Computed values

* H|Si2|CH3 at −1% strain with 15×10¹² holes per cm²: VASP (PBE, rigid bands) Stark-effect gap shift ΔE$_g$ -11 meV, voltage on the gate -1.28 V, capacitance equivalent thickness 1.69 nm
* CN|Si1Ge1Si1|F at −0.3% strain with 4×10¹² electrons per cm²: VASP (PBE, rigid bands) Stark-effect gap shift ΔE$_g$ 13 meV, voltage on the gate -2.70 V, capacitance equivalent thickness 1.95 nm
* Cl|Ge1Si1|CN at −1% strain with 25×10¹² electrons per cm²: VASP (PBE, rigid bands) Stark-effect gap shift ΔE$_g$ 68 meV, voltage on the gate 1.35 V, capacitance equivalent thickness 1.48 nm
* CN|Si1Ge2Si1|NC at −2% strain with 10.5×10¹² electrons per cm²: VASP (PBE, rigid bands) Stark-effect gap shift ΔE$_g$ -39 meV, voltage on the gate -2.12 V, capacitance equivalent thickness 1.82 nm
* H|Si1Ge1|Cl at −2.8% strain with 12×10¹² electrons per cm²: r²SCAN Stark-effect gap shift ΔE$_g$ -76 meV, capacitance equivalent thickness 1.65 nm
* CN|Si4|H with 10×10¹² electrons per cm²: VASP (PBE, rigid bands) Stark-effect gap shift ΔE$_g$ -18 meV, voltage on the gate -2.56 V, capacitance equivalent thickness 1.84 nm
* 1.2% tensile-strained H/Si$_2$Ge$_1$/H slab at a sheet electron concentration of 15×10¹² cm⁻²: our DFT code (LDA, rigid bands) Stark-effect gap shift ΔE$_g$ -82 meV
* 0.35% tensile-strained H/Ge$_2$Si$_2$Ge$_2$/H film with a sheet electron concentration of 15×10¹² cm⁻²: our DFT code (LDA, rigid bands) Stark-effect gap shift ΔE$_g$ -81 meV
* F|Ge2|H with 15×10¹² electrons per cm²: our DFT code (LDA, rigid bands) Stark-effect gap shift ΔE$_g$ 21 meV
* CN|Ge1Si3|H at −0.48% strain with 25×10¹² holes per cm²: VASP (PBE, rigid bands) Stark-effect gap shift ΔE$_g$ 126 meV, voltage on the gate -6.31 V, capacitance equivalent thickness 1.83 nm
* 2.5% compressively strained H/Si$_1$Ge$_2$/methyl film with a sheet electron concentration of 12×10¹² cm⁻²: VASP (PBE, rigid bands) Stark-effect gap shift ΔE$_g$ -95 meV, voltage on the gate 2.27 V, capacitance equivalent thickness 1.72 nm
* 0.5% tensile-strained H/Si$_5$/H slab with a 2D electron density of 1.7×10¹³ cm⁻²: VASP (PBE, rigid bands) Stark-effect gap shift ΔE$_g$ -51 meV
* CH$_3$–Si$_3$–CN film stretched by 2% with 2×10¹³ electrons added per cm²: our DFT code (LDA, rigid bands) Stark-effect gap shift ΔE$_g$ -25 meV, voltage on the gate 2.83 V, capacitance equivalent thickness 1.68 nm
* electron-doped CN/Si$_1$Ge$_2$/CH3 (ε = −2.5%, n$_s$ = 1.2×10¹³ cm⁻²): VASP (PBE, rigid bands) Stark-effect gap shift ΔE$_g$ -89 meV, voltage on the gate -1.88 V, capacitance equivalent thickness 1.77 nm
* H|Si2|H at +0.7% strain with 18.5×10¹² electrons per cm²: r²SCAN Stark-effect gap shift ΔE$_g$ -6 meV, voltage on the gate 2.51 V, capacitance equivalent thickness 1.66 nm
* H|Ge4Si1|H at −1% strain with 5×10¹² holes per cm²: r²SCAN Stark-effect gap shift ΔE$_g$ 12 meV, voltage on the gate -0.121 V, capacitance equivalent thickness 1.86 nm